Simulation summary

Crystal  Space group  Method  Remark  Result
SrCaRuH6  F-43m  DFT-PBEsol  -  isotropic shear modulus μ (Hill approximation) 36.60 GPa; Hill-averaged Young's modulus 90.20 GPa; frequency of the highest optical mode at Γ in the computed cell 1797 cm-1; mixing enthalpy with respect to Fm-3m Sr2RuH6 and Fm-3m Ca2RuH6 10.99 meV per atom; νH 0.232; polycrystalline longitudinal sound velocity 5.149 km s⁻¹
delafossite CuScO2  R-3m  DFT (r2SCAN)  -  isotropic shear modulus μ (Hill approximation) 49.36 GPa; Hill-averaged Young's modulus 133.4 GPa; elastic constant C11 224.4 GPa; elastic constant C12 72.44 GPa; elastic constant C13 105.8 GPa; elastic constant C33 395.3 GPa
ordered Mg0.5Hg0.5S  Cm, monoclinic  MACE-MPA-0 (machine-learned potential)  -  isotropic shear modulus μ (Hill approximation) 17.07 GPa; Hill-averaged Young's modulus 46.12 GPa; νH 0.351; polycrystalline longitudinal sound velocity 3.947 km s⁻¹; S-wave velocity of the polycrystalline material 1.890 km s⁻¹; Debye temperature ΘD from the average sound velocity 216.1 K
GaIn5P3Sb3  Pmm2, orthorhombic  PET-MAD-S 1.6 (machine-learned potential)  -  isotropic shear modulus μ (Hill approximation) 26.71 GPa; Hill-averaged Young's modulus 68.66 GPa; frequency of the highest optical mode at Γ in the computed cell 325.4 cm-1; νH 0.285; Vickers hardness predicted by an empirical model 4.032 GPa; polycrystalline longitudinal sound velocity 4.116 km s⁻¹
barium iridium gallium oxide BaIrGaO6  P312, trigonal  MACE-MPA-0 (machine-learned potential)  -  isotropic shear modulus μ (Hill approximation) 26.72 GPa; Hill-averaged Young's modulus 71.59 GPa; elastic constant C11 134.9 GPa; elastic constant C12 74.47 GPa; elastic constant C13 46.60 GPa; elastic constant C33 90.74 GPa
CuAsO2  P-1, triclinic  r2SCAN+D3(BJ)  -  isotropic shear modulus μ (Hill approximation) 19.77 GPa; Hill-averaged Young's modulus 51.05 GPa; νH 0.291
In2B2As3Sb  Cm, monoclinic  MACE-MPA-0 (machine-learned potential)  doubtful: it relaxed to a cell whose proportions differ from the given one's by over 8%  isotropic shear modulus μ (Hill approximation) 17.17 GPa; Hill-averaged Young's modulus 46.93 GPa; νH 0.366; Vickers hardness predicted by an empirical model 2.593 GPa; polycrystalline longitudinal sound velocity 3.766 km s⁻¹; S-wave velocity of the polycrystalline material 1.729 km s⁻¹
Rh2Co3Ni intermetallic  C2/m, monoclinic  DFT (r2SCAN)  doubtful  isotropic shear modulus μ (Hill approximation) 108.5 GPa; Hill-averaged Young's modulus 280.0 GPa; νH 0.290; polycrystalline longitudinal sound velocity 6.009 km s⁻¹; S-wave velocity of the polycrystalline material 3.266 km s⁻¹; Debye temperature ΘD from the average sound velocity 473.7 K